Computed values

Within DFT-r2SCAN, monoclinic AgPd$_{2}$Sb$_{2}$ (C2/m, no. 12) is found to have a bulk resistivity times mean free path along the axis where the product is largest of 21.2 ×10⁻¹⁶ Ω m². orthorhombic In$_{7}$Pd$_{5}$Ca (Imm2, no. 44) was studied in DFT-r2SCAN, where its bulk resistivity times mean free path along the axis where the product is largest equals 22.2 ×10⁻¹⁶ Ω m². Within DFT-r2SCAN, tetragonal IrRh$_{6}$V (P4/mmm, no. 123) is found to have a bulk resistivity times mean free path along the axis where the product is largest of 6.76 ×10⁻¹⁶ Ω m². Mg2Pd2Au (C2/m) was studied in DFT-r2SCAN, where its bulk resistivity times mean free path along the axis where the product is largest equals 12.3 ×10⁻¹⁶ Ω m². monoclinic Ga$_{8}$Mo$_{2}$W (C2/m, no. 12) was studied in DFT-r2SCAN, where its bulk resistivity times mean free path along the axis where the product is largest equals 216 ×10⁻¹⁶ Ω m². orthorhombic Ga$_{6}$Cu$_{6}$Y (Immm, no. 71) was studied in DFT-r2SCAN, where its bulk resistivity times mean free path along the axis where the product is largest equals 17.0 ×10⁻¹⁶ Ω m². orthorhombic Al$_{4}$AuPtSr$_{2}$ (Amm2, no. 38) was studied in DFT-r2SCAN, where its bulk resistivity times mean free path along the axis where the product is largest equals 20.6 ×10⁻¹⁶ Ω m². Within DFT-r2SCAN, rhombohedral GaIn$_{2}$Au$_{4}$Ba (R$\bar{3}$m, no. 166) is found to have a bulk resistivity times mean free path along the axis where the product is largest of 60.1 ×10⁻¹⁶ Ω m². Within DFT-r2SCAN, MgIr4Zn2Ge (P4/mmm) is found to have a bulk resistivity times mean free path along the axis where the product is largest of 13.8 ×10⁻¹⁶ Ω m². TaSb (P4/nmm) was studied in r2SCAN+rVV10, where its bulk resistivity times mean free path along the axis where the product is largest equals 36.8 ×10⁻¹⁶ Ω m². HfTiMnRh (P4mm) was studied in DFT-r2SCAN, where its bulk resistivity times mean free path along the axis where the product is largest equals 46.2 ×10⁻¹⁶ Ω m². orthorhombic PtNi$_{2}$W (Pnma, no. 62) was studied in DFT-r2SCAN, where its bulk resistivity times mean free path along the axis where the product is largest equals 31.6 ×10⁻¹⁶ Ω m².